The (001) surface plane of hafnium carbide (Hf<sub>2</sub>C) (space group Fd-3m, No. 227) (13.8 Å thick layer) was studied in DFT (r2SCAN), where its average nearest-neighbour interatomic distance equals 2.240 Å, its slab thickness d between the centres of the outermost atoms equals 11.67 Å and its shortest interatomic distance equals 2.214 Å.
The (100) surface plane of ordered Cd<sub>0.2</sub>Hg<sub>0.8</sub>Te (space group I-4m2, No. 119) (6.9 Å thick layer) was studied in DFT-PBEsol, where its conduction band minimum below the vacuum level equals 4.1 eV.
beryllium zinc telluride (BeZnTe<sub>2</sub>) (space group Cm, No. 8) was studied in DFT (r2SCAN), where its volume per atom equals 25 Å³/atom.
Within r2SCAN+rVV10, Au<sub>Mn</sub> in cadmium manganese bromide (CdMnBr<sub>4</sub>) (space group R-3m, No. 166) (1-in-4 replacement) is found to have a calculated widest DOS gap near the Fermi level E<sub>F</sub> of 1.668 eV and a calculated energy gap between occupied and unoccupied states of 0.403 eV.
Within r2SCAN+rVV10, the (11-20) surface plane of cerium titanium oxide (CeTi<sub>2</sub>O<sub>6</sub>) (space group P-31m, No. 162) (5.1 Å thick layer) is found to have a γ<sub>surf</sub> of 1.1 J m-2.
Within DFT (r2SCAN), Se<sub>S</sub> in Ba<sub>2</sub>Ca<sub>2</sub>SbBiS (space group I4mm, No. 107) (1-in-5 replacement) is found to have a lattice parameter along the a axis of 5.290 Å, a lattice constant c of 18.19 Å, an average bond length at the dopant site (4 nearest neighbors) of 2.699 Å and a relative change in volume per atom of 0.979 %.
Within DFT-PBEsol, Cs2K2ZnBi2 (space group R-3m) is found to have an elastic-constant Debye temperature T<sub>D</sub> of 105.0 K.
Within DFT (LDA), an isolated sheet of InSbTe<sub>3</sub> (space group Pnma, No. 62) (1 monolayer) is found to have a conduction band minimum below the vacuum level of 4.4 eV.
Within r2SCAN+rVV10, the (10-10) surface plane of Mg-Ni-In compound MgNi<sub>2</sub>In (space group P6<sub>3</sub>/mmc, No. 194) (3.7 Å thick layer) is found to have a density of states within about 0.2 eV of the Fermi energy of 0.772 states/eV per atom.
The (101) surface plane of Hf-Sn compound Hf<sub>8</sub>Sn (space group I4/mmm, No. 139) (7.8 Å thick layer) was studied in DFT (r2SCAN), where its γ<sub>surf</sub> equals 2.1 J m-2.
Within DFT-PBEsol, the (001) surface plane of holmium cobalt germanide (HoCoGe<sub>2</sub>) (space group Cmcm, No. 63) (4.1 Å thick layer) is found to have an average nearest-neighbour interatomic distance of 2.465 Å, a slab thickness d between the centres of the outermost atoms of 2.968 Å and a shortest interatomic distance of 2.327 Å.
Within DFT-PBEsol, the (110) surface plane of Mn-Ir-Al compound Mn<sub>2</sub>IrAl (space group F-43m, No. 216) (4.1 Å thick layer) is found to have a density of states within about 0.2 eV of the Fermi energy of 0.749 states/eV per atom, a spin polarization ratio near the Fermi energy of -28.35 % and a maximum spin magnetic moment on a single atom of 3.823 Bohr magnetons.